compound & case & method & remark & result \\
\hline
crystalline InGaZnO4 (R3m) containing 7.7×10²⁰ cm⁻³ of substitutional Lu on 6.25% of the In positions & crystal with Ga and Zn in separate layers, periodic array of neutral dopants, at the undoped r2SCAN lattice, no spin-orbit coupling & r²SCAN & not checked against measurements & VBM shift upon doping, with host-core alignment -0.005 eV; spectral weight PKm(k) of the valence band edge state 99 %; Lu character of the VBM 0.1 %; dopant-induced CB edge shift (host-core reference) 0.067 eV; spectral weight retained by the conduction band edge 99 %; percentage contribution of lutetium to the conduction band minimum (CBM) 0.7 % \\
CdTe (F-43m) with I replacing 6.25% of the Te atoms (9.0×10²⁰ cm⁻³) & periodic array of neutral dopants, at the undoped r2SCAN+rVV10 lattice, no spin-orbit coupling & LAK on r2SCAN geometries & not checked against measurements & VBM shift upon doping, with host-core alignment -0.096 eV; spectral weight PKm(k) of the valence band edge state 95 %; I character of the VBM 1.5 %; dopant-induced CB edge shift (host-core reference) -0.090 eV; spectral weight retained by the conduction band edge 99 %; percentage contribution of iodine to the conduction band minimum (CBM) 1.9 % \\
InAs (F-43m) with Ga replacing 1.56% of the In atoms (2.8×10²⁰ cm⁻³) & periodic array of neutral dopants, at the undoped r2SCAN+rVV10 lattice, no spin-orbit coupling & r²SCAN & not checked against measurements & VBM shift upon doping, with host-core alignment -0.004 eV; spectral weight PKm(k) of the valence band edge state 100 %; Ga character of the VBM 0.3 %; dopant-induced CB edge shift (host-core reference) -0.017 eV; spectral weight retained by the conduction band edge 100 %; percentage contribution of gallium to the conduction band minimum (CBM) 1.0 % \\
InAlP2 (P-4m2) with Ge on 6.25% of the P sites (1.4×10²¹ cm⁻³) & ordered alloy, periodic array of neutral dopants, at the undoped r2SCAN lattice, no spin-orbit coupling & r²SCAN & not checked against measurements & VBM shift upon doping, with host-core alignment 0.331 eV; spectral weight PKm(k) of the valence band edge state 74 %; Ge character of the VBM 17 %; Ev(minority spin) − Ev(majority spin) 0.051 eV; dopant-induced CB edge shift (host-core reference) 0.065 eV; spectral weight retained by the conduction band edge 99 % \\
AlSb (F-43m) with Si on 6.25% of the Al sites (1.1×10²¹ cm⁻³) & periodic array of neutral dopants, at the undoped r2SCAN+rVV10 lattice, no spin-orbit coupling & TASK on r2SCAN geometries & not checked against measurements & VBM shift upon doping, with host-core alignment -0.038 eV; spectral weight PKm(k) of the valence band edge state 99 %; Si character of the VBM 0.7 %; Ev(minority spin) − Ev(majority spin) 0.022 eV \\
ZnTe (F-43m) with Cu replacing 3.12% of the Zn atoms (5.6×10²⁰ cm⁻³) & periodic array of neutral dopants, at the undoped r2SCAN+rVV10 lattice, no spin-orbit coupling & r²SCAN & not checked against measurements & VBM shift upon doping, with host-core alignment 0.142 eV; spectral weight PKm(k) of the valence band edge state 87 %; Cu character of the VBM 11 %; dopant-induced CB edge shift (host-core reference) 0.040 eV; spectral weight retained by the conduction band edge 98 %; percentage contribution of copper to the conduction band minimum (CBM) 0.5 % \\
GaAlAs2 (P-4m2) at a substitutional Si doping level of 1.4×10²¹/cm³ (6.25% of As positions) & ordered alloy, periodic array of neutral dopants, at the undoped r2SCAN lattice, no spin-orbit coupling & TASK on r2SCAN geometries & not checked against measurements & VBM shift upon doping, with host-core alignment 0.234 eV; spectral weight PKm(k) of the valence band edge state 91 %; Si character of the VBM 8.9 %; dopant-induced CB edge shift (host-core reference) 0.131 eV; spectral weight retained by the conduction band edge 98 %; percentage contribution of silicon to the conduction band minimum (CBM) 1.8 % \\
GaP (F-43m) at 6.25% Zn occupancy of the Ga site (1.5×10²¹ Zn atoms per cm³) & periodic array of neutral dopants, at the undoped r2SCAN lattice, no spin-orbit coupling & TASK on r2SCAN geometries & not checked against measurements & VBM shift upon doping, with host-core alignment 0.153 eV; spectral weight PKm(k) of the valence band edge state 97 %; Zn character of the VBM 3.6 %; dopant-induced CB edge shift (host-core reference) 0.119 eV; spectral weight retained by the conduction band edge 98 %; percentage contribution of zinc to the conduction band minimum (CBM) 1.9 % \\
2H-WSe2 (P63/mmc) with 12.5% of the W atoms replaced by Re (2.0×10²¹ cm⁻³) & bulk layered crystal, periodic array of neutral dopants, at the undoped r2SCAN+rVV10 lattice, site symmetry mm2, no spin-orbit coupling & TASK on r2SCAN+rVV10 geometries & not checked against measurements; another form is close in energy, and other methods may prefer it; its carriers are neither clearly free nor bound & VBM shift upon doping, with host-core alignment -0.113 eV; spectral weight PKm(k) of the valence band edge state 95 %; Re character of the VBM 7.3 % \\
Re-doped InGaZnO4 (R3m, 11.1% of Zn sites substituted, 1.4×10²¹ cm⁻³) & crystal with Ga and Zn in separate layers, periodic array of neutral dopants, at the undoped r2SCAN lattice, site symmetry 1, no spin-orbit coupling & HSE06 on r2SCAN geometries & not checked against measurements; another form is close in energy, and other methods may prefer it & VBM shift upon doping, with host-core alignment -0.125 eV; spectral weight PKm(k) of the valence band edge state 63 %; Re character of the VBM 0.6 %; dopant-induced CB edge shift (host-core reference) -0.067 eV; spectral weight retained by the conduction band edge 72 %; percentage contribution of rhenium to the conduction band minimum (CBM) 9.6 % \\
Ta-doped 2H-MoS2 (P63/mmc) with 3.12% of Mo sites substituted (5.8×10²⁰ cm⁻³) & bulk layered crystal, periodic array of neutral dopants, at the undoped r2SCAN+rVV10 lattice, no spin-orbit coupling & HSE06 on r2SCAN+rVV10 geometries & not checked against measurements & VBM shift upon doping, with host-core alignment 0.117 eV; spectral weight PKm(k) of the valence band edge state 96 %; Ta character of the VBM 2.3 %; dopant-induced CB edge shift (host-core reference) 0.028 eV; spectral weight retained by the conduction band edge 97 %; percentage contribution of tantalum to the conduction band minimum (CBM) 0.3 % \\
tetragonal SnO2 (P42/mnm) with 2.08% of the O atoms replaced by I (1.1×10²¹ cm⁻³) & periodic array of neutral dopants, at the undoped r2SCAN lattice, site symmetry m, no spin-orbit coupling & r²SCAN & not checked against measurements; another form is close in energy, and other methods may prefer it & VBM shift upon doping, with host-core alignment -0.146 eV; spectral weight PKm(k) of the valence band edge state 60 %; I character of the VBM 8.8 %; dopant-induced CB edge shift (host-core reference) 0.030 eV; spectral weight retained by the conduction band edge 95 %; percentage contribution of iodine to the conduction band minimum (CBM) 2.3 % \\
cubic SrTiO3:Hf (Pm-3m) with Hf_Ti on 3.7% of Ti sites, 6.2×10²⁰ cm⁻³ & periodic array of neutral dopants, at the undoped r2SCAN lattice, no spin-orbit coupling & TASK on r2SCAN geometries & not checked against measurements; forms that distort the whole host were lower & VBM shift upon doping, with host-core alignment -0.013 eV; spectral weight PKm(k) of the valence band edge state 100 %; Hf character of the VBM 0.0 %; dopant-induced CB edge shift (host-core reference) 0.022 eV; spectral weight retained by the conduction band edge 87 %; percentage contribution of hafnium to the conduction band minimum (CBM) 0.2 % \\
ZnTe (F-43m) with N replacing 3.12% of the Te atoms (5.6×10²⁰ cm⁻³) & periodic array of neutral dopants, at the undoped r2SCAN+rVV10 lattice, no spin-orbit coupling & LAK on r2SCAN geometries & not checked against measurements & VBM shift upon doping, with host-core alignment -0.005 eV; spectral weight PKm(k) of the valence band edge state 94 %; N character of the VBM 1.4 %; dopant-induced CB edge shift (host-core reference) -0.516 eV; spectral weight retained by the conduction band edge 51 %; percentage contribution of nitrogen to the conduction band minimum (CBM) 5.1 % \\
Al-doped GaN (P63mc, 2.78% of Ga sites substituted, 1.2×10²¹ cm⁻³) & periodic array of neutral dopants, at the undoped r2SCAN lattice, no spin-orbit coupling & HSE06 on r2SCAN geometries & not checked against measurements & VBM shift upon doping, with host-core alignment -0.018 eV; spectral weight PKm(k) of the valence band edge state 99 %; Al character of the VBM 0.3 %; dopant-induced CB edge shift (host-core reference) 0.024 eV; spectral weight retained by the conduction band edge 100 %; percentage contribution of aluminum to the conduction band minimum (CBM) 0.5 % \\
InGaZnO4 (R3m) with As on 11.1% of the In sites (1.4×10²¹ cm⁻³) & crystal with Ga and Zn in separate layers, periodic array of neutral dopants, at the undoped r2SCAN lattice, site symmetry m, no spin-orbit coupling & LAK on r2SCAN geometries & not checked against measurements; another form is close in energy, and other methods may prefer it & VBM shift upon doping, with host-core alignment 0.009 eV; spectral weight PKm(k) of the valence band edge state 98 %; As character of the VBM 0.0 % \\
2H-MoS2 (P63/mmc) with 6.25% of the S atoms replaced by Sb (2.3×10²¹ cm⁻³) & bulk layered crystal, periodic array of neutral dopants, at the undoped r2SCAN+rVV10 lattice, no spin-orbit coupling & HSE06 on r2SCAN+rVV10 geometries & not checked against measurements; its carriers just fill a band of the ordered array, and might be free in a random alloy & VBM shift upon doping, with host-core alignment 0.245 eV; spectral weight PKm(k) of the valence band edge state 92 %; Sb character of the VBM 5.0 %; dopant-induced CB edge shift (host-core reference) -0.002 eV; spectral weight retained by the conduction band edge 91 %; percentage contribution of antimony to the conduction band minimum (CBM) 4.0 % \\
heavily manganese-doped β-Ga2O3 (C2/m) with dopants occupying 4.17% of the gallium sites (1.6×10²¹ atoms/cm³) & periodic array of neutral dopants, site beside 6 O, at the undoped r2SCAN lattice, site symmetry m, no spin-orbit coupling & LAK on r2SCAN geometries & not checked against measurements; another form is close in energy, and other methods may prefer it & VBM shift upon doping, with host-core alignment 0.003 eV; spectral weight PKm(k) of the valence band edge state 97 %; Mn character of the VBM 4.8 %; Ev(minority spin) − Ev(majority spin) 0.022 eV; dopant-induced CB edge shift (host-core reference) 0.105 eV; spectral weight retained by the conduction band edge 98 % \\
diamond (Fd-3m) with Sn_C defects at a concentration of 1.4×10²¹ cm⁻³ (site fraction 0.781%) & periodic array of neutral dopants, at the undoped r2SCAN lattice, no spin-orbit coupling & r²SCAN & not checked against measurements & VBM shift upon doping, with host-core alignment 0.415 eV; spectral weight PKm(k) of the valence band edge state 59 %; Sn character of the VBM 14 %; dopant-induced CB edge shift (host-core reference) -0.010 eV; spectral weight retained by the conduction band edge 96 %; percentage contribution of tin to the conduction band minimum (CBM) 2.7 % \\
Sn-doped GaN (P63mc, 2.78% of N sites substituted, 1.2×10²¹ cm⁻³) & periodic array of neutral dopants, at the undoped r2SCAN lattice, no spin-orbit coupling & HSE06 on r2SCAN geometries & not checked against measurements & VBM shift upon doping, with host-core alignment -0.117 eV; spectral weight PKm(k) of the valence band edge state 80 %; Sn character of the VBM 0.6 %; Ev(minority spin) − Ev(majority spin) 0.012 eV; dopant-induced CB edge shift (host-core reference) 0.062 eV; spectral weight retained by the conduction band edge 91 % \\
InP (F-43m) with Sb replacing 1.56% of the P atoms (3.1×10²⁰ cm⁻³) & periodic array of neutral dopants, at the undoped r2SCAN+rVV10 lattice, no spin-orbit coupling & LAK on r2SCAN geometries & not checked against measurements & VBM shift upon doping, with host-core alignment 0.050 eV; spectral weight PKm(k) of the valence band edge state 93 %; Sb character of the VBM 6.9 %; dopant-induced CB edge shift (host-core reference) 0.015 eV; spectral weight retained by the conduction band edge 98 %; percentage contribution of antimony to the conduction band minimum (CBM) 0.4 % \\
InSb (F-43m) with Ge replacing 6.25% of the Sb atoms (9.0×10²⁰ cm⁻³) & periodic array of neutral dopants, at the undoped r2SCAN+rVV10 lattice, no spin-orbit coupling & r²SCAN & not checked against measurements & VBM shift upon doping, with host-core alignment 0.096 eV; spectral weight PKm(k) of the valence band edge state 99 %; Ge character of the VBM 4.6 %; dopant-induced CB edge shift (host-core reference) 0.036 eV; spectral weight retained by the conduction band edge 100 %; percentage contribution of germanium to the conduction band minimum (CBM) 3.0 % \\
GaSb (F-43m) at 6.25% Zn occupancy of the Ga site (1.1×10²¹ Zn atoms per cm³) & periodic array of neutral dopants, at the undoped r2SCAN+rVV10 lattice, no spin-orbit coupling & HSE06 on r2SCAN geometries & not checked against measurements & VBM shift upon doping, with host-core alignment 0.120 eV; spectral weight PKm(k) of the valence band edge state 99 %; Zn character of the VBM 1.7 %; dopant-induced CB edge shift (host-core reference) 0.115 eV; spectral weight retained by the conduction band edge 95 %; percentage contribution of zinc to the conduction band minimum (CBM) 1.4 % \\
Zn2SnO4 (P4122) with Mo on 25% of the Sn sites (3.1×10²¹ cm⁻³) & periodic array of neutral dopants, at the undoped r2SCAN lattice, no spin-orbit coupling & TASK on r2SCAN geometries & not checked against measurements & VBM shift upon doping, with host-core alignment -0.023 eV; spectral weight PKm(k) of the valence band edge state 95 %; Mo character of the VBM 0.4 %; Ev(minority spin) − Ev(majority spin) 0.015 eV; dopant-induced CB edge shift (host-core reference) 0.320 eV; spectral weight retained by the conduction band edge 90 % \\